DFT results

1. monoclinic hafnium(IV) oxide [P21/c], Hf-site Nb next to an O vacancy, charge +2, spin 1/2, on the O site with 3 Hf at a mean 2.08 Å, about C1 symmetry, nucleus: O with 1 Nb at 2.07 Å and 3 Hf at 2.17 to 2.36 Å, 2.07 Å from the atom with the most spin: hybrid DFT (HSE06) isotropic hyperfine parameter a for ¹⁷O -3.82 MHz, axial component of the ¹⁷O hyperfine tensor, (A∥ − A_iso)/2 -6.49 MHz, ¹⁷O nuclear quadrupole coupling e²Qq/h -1.55 MHz, ηQ 0.53, spin density integrated over the atom's Voronoi cell 0.068 electrons, spin-up minus spin-down p occupation in the atom's PAW sphere 0.019 electrons
2. m-zirconium(IV) oxide, Zr-site Ge next to Zr-site Si, charge +1, spin 1/2, about C1 symmetry, nucleus: O with 3 Zr at 2.03 to 2.21 Å, 2.79 Å from the atom with the most spin: PBEsol on HSE06 geometries isotropic hyperfine parameter a for ¹⁷O -3.48 MHz, axial component of the ¹⁷O hyperfine tensor, (A∥ − A_iso)/2 -6.17 MHz, ¹⁷O nuclear quadrupole coupling e²Qq/h -0.52 MHz, spin density integrated over the atom's Voronoi cell 0.039 electrons
3. ordered Hf0.5Zr0.5O2 [Pc], Hf-site La next to interstitial H, polar orthorhombic phase, Hf and Zr in alternate (001) planes, charge -1, spin 1/2, about C1 symmetry, nucleus: O with 2 Zr at 2.11 to 2.30 Å and 2 Hf at 2.13 to 2.20 Å, 2.3 Å from the atom with the most spin: DD-PBE0 on HSE06 geometries (remark: this charge is never the stable one) isotropic hyperfine parameter a for ¹⁷O -6.93 MHz, axial component of the ¹⁷O hyperfine tensor, (A∥ − A_iso)/2 -3.18 MHz, ¹⁷O nuclear quadrupole coupling e²Qq/h -1.12 MHz, spin density integrated over the atom's Voronoi cell 0.031 electrons
4. alpha-aluminum(III) oxide, Al-site Zn next to Al-site Zn, charge 0, spin 1, about Ci symmetry, nucleus: O with 4 Al at 1.87 to 2.01 Å, 2.59 Å from the atom with the most spin, mean of 2 alike: DD-PBE0 on HSE06 geometries (remark: HSE06, which gave the structure, may spread the hole too far) isotropic hyperfine parameter a for ¹⁷O -5.50 MHz, axial component of the ¹⁷O hyperfine tensor, (A∥ − A_iso)/2 -6.06 MHz, ¹⁷O nuclear quadrupole coupling e²Qq/h 1.28 MHz, spin density integrated over the atom's Voronoi cell 0.066 electrons